With HSE06, we obtain for a near-interface As dangling bond with two As-Ga back bonds in Al2O3/As-terminated GaAs(001) (0.7 Å into the GaAs from interface 1, the upper As-terminated (001) face of GaAs against Al2O3, total charge 0, reaction: among the atoms of As-H + H2O, a step that breaks As-H and O-H and forms As-As, Al-O and H-H) (remark: one path at one site in one model; a more direct path may be much lower; not checked against measurements) a relative energy of the transition structure (zero: neutral passivated defect alone + gaseous H2O) of 0.18 eV.